Simulation summary

Co<sub>3</sub>Ag<sub>3</sub>Cu<sub>3</sub>InPd<sub>2</sub> (P3m1) was studied in MACE-MPA-0 (machine-learned potential), where its formation energy from the elements equals 0.2 eV/atom.
In experiments on undoped SiC (6H, P63mc), the band gap is 2.9 eV (300 K, indirect). The N<sub>C</sub> defect (site 3 of 3) in 6H-SiC (with 4.17% nitrogen) was studied in DFT-PBEsol, where its calculated width of the largest electronic gap close to E<sub>F</sub> equals 1.247 eV and its calculated electronic gap between occupied and empty levels equals 0.000 eV.
Within rev-vdW-DF2, Cu<sub>3</sub>TaSeS<sub>3</sub> (R3m) is found to have an orientationally averaged effective hole mass (harmonic average) of 0.720 mₑ.
Within DFT-PBEsol, the (100) surface of Re2RuPtSi2 (Pmn21) (7.9 Å film) is found to have a DOS within ~0.2 eV of E<sub>F</sub> of 0.712 states/eV per atom.
Within DFT-r2SCAN, a (11-20)-oriented surface of O3-type NaCrS<sub>2</sub> (5.3 Å thick film) is found to have a maximum local spin moment of 2.854 μ_B.
intermetallic TaWMo<sub>2</sub> (Fm-3m) was studied in DFT-PBEsol, where its formation energy from the elements equals -0.1 eV/atom.
Within DFT-r2SCAN, Al<sub>2</sub>In<sub>2</sub>GaAs<sub>2</sub>Sb<sub>3</sub> (Pm) is found to have a mean interatomic distance between indium and its 4 nearest neighbouring atoms of 2.726 angstrom and a mean interatomic distance between aluminum and its 4 nearest neighbouring atoms of 2.590 angstrom.
Experiment gives ZrC (Fm-3m) a formation enthalpy of -45 kcal/mol (NaCl type). rock-salt ZrC (Fm-3m) was studied in DFT-PBE (remark: doubtful: it includes the strain energy of another functional's geometry), where its formation energy from the elements equals -0.9 eV/atom.
The (111) surface of Ni3Si (Pm-3m) (10.1 Å film) was studied in DFT-PBE, where its mean nearest-neighbour (NN) spacing equals 2.457 angstrom, its separation of the film's two opposite outermost atomic planes equals 8.061 angstrom and its smallest interatomic separation equals 2.446 angstrom.
The neutral V<sub>N</sub> defect (next to 4 Sc and 2 Y) in yttrium scandium nitride (YScN<sub>2</sub>) (Pmmn) (32 atoms per supercell, pure elements as reference) was studied in DFT-PBE (remark: doubtful: it includes the strain energy of another functional's geometry), where its defect formation enthalpy ΔH<sub>f</sub> equals 3.4 eV.
A two-dimensional (2D) nanosheet of alpha-TiBr<sub>3</sub> (1L) was studied in PBE+D3(BJ), where its cleavage energy E<sub>cl</sub> equals 0.3 J m⁻².
Within DFT-PBEsol, the (100) surface of Pd2GeSi (Pmn21) (3.4 Å film) is found to have a surface energy σ of 1.3 J m⁻².
The O<sub>N</sub> defect (site 1 of 3) in Zr<sub>3</sub>CN<sub>2</sub> (P-1) (sublattice concentration 1/8) was studied in DFT-PBEsol, where its a equals 3.249 angstrom, its b-axis length equals 5.631 angstrom, its cell parameter along the c axis equals 8.581 angstrom, its doped-site bond distance d<sub>avg</sub>, averaged over the 6 nearest neighbours equals 2.347 angstrom and its change in cell volume per atom equals 0.024 %.
intermetallic PdNiAu<sub>2</sub> (P4/mmm) was studied in EAM (force field), where its bulk modulus B<sub>0</sub> equals 162 GPa.
indium gallium phosphide (In<sub>2</sub>GaP<sub>3</sub>) (I-4m2) was studied in DFT-PBEsol, where its a equals 4.046 angstrom, its cell parameter along the c axis equals 17.26 angstrom, its ρ equals 4.612 g/cm³, its mean nearest-neighbour (NN) spacing equals 2.460 angstrom and its smallest interatomic separation equals 2.396 angstrom.
The (100) surface of GeTiO4 (Cmmm) (9.7 Å film) was studied in DFT-PBE, where its calculated E<sub>g</sub>^dir equals 1.016 eV.